formula  symmetry  system  functional  remark  result
In5Rh  I4/mcm  Pb replacing In (PbIn) (10-fold site), 1-in-20 replacement  r²SCAN+rVV10  doubtful  density of states within about 0.4 eV of the Fermi energy 0.370 states/eV per atom
Si6Ti9V  P312  neutral interstitial Ti (Ti_i), 32-atom supercell  r2SCAN  -  density of states within about 0.4 eV of the Fermi energy 0.653 states/eV per atom
AsNiSb  Pmn2_1  neutral Ni on the As site (NiAs), 24-atom supercell  r2SCAN  -  density of states within about 0.4 eV of the Fermi energy 0.420 states/eV per atom
CHf3N2Nb  Imm2  -  BLYP  -  density of states within about 0.4 eV of the Fermi energy 0.472 states/eV per atom
VSiGe  P3112  -  r2SCAN  -  density of states within about 0.4 eV of the Fermi energy 0.462 states/eV per atom; ΔH_mix relative to VSi2 (P6422) and VGe2 (P6422) 35.61 meV atom⁻¹
Pd5Ti3  P4/mmm  Cd replacing Ti (CdTi) (next to 9 Pd and 5 Ti), 16.7% Cd-doped  r²SCAN+SOC  -  density of states within about 0.4 eV of the Fermi energy 0.640 states/eV per atom
Ti5GaSi2  I4/mcm  neutral Ti vacancy (14-fold site), 32-atom cell  r²SCAN+D3(BJ)-ATM  -  density of states within about 0.4 eV of the Fermi energy 0.972 states/eV per atom
IrRh6Zn  P4/mmm  Ag substituting for Rh (next to 4 Ir and 8 Rh), 1 in 24  r²SCAN+SOC  -  density of states within about 0.4 eV of the Fermi energy 0.983 states/eV per atom
Ga2La2Mg  P4/mbm  -  r²SCAN+SOC  -  density of states within about 0.4 eV of the Fermi energy 1.005 states/eV per atom
Fe4CoNi3B4  Amm2  -  PBEsol  -  density of states within about 0.4 eV of the Fermi energy 0.776 states/eV per atom; spin polarization ratio near the Fermi energy -21.10 %; maximum atom-resolved spin moment 1.788 μB; ΔH_mix relative to Co5Ni3B4 (Amm2) and Fe5Ni3B4 (Amm2) -3.184 meV atom⁻¹
Mn2CoPtNi2Al2  P-4m2  neutral Al-on-Pt antisite, 32-atom cell  r2SCAN  -  density of states within about 0.4 eV of the Fermi energy 0.383 states/eV per atom; spin polarization ratio near the Fermi energy -2.09 %; total magnetization of the cell 36.9 μB; maximum atom-resolved spin moment 3.575 μB
Ca2IrNi4Sb3  C222  Ag substituting for Ni (site 3 of 3), 1 in 12  r2SCAN  -  density of states within about 0.4 eV of the Fermi energy 0.754 states/eV per atom